WRh$_3$ (100) (No. 59), thickness t = 4.3 Å; r²SCAN+SOC; workfunction 5.06 eV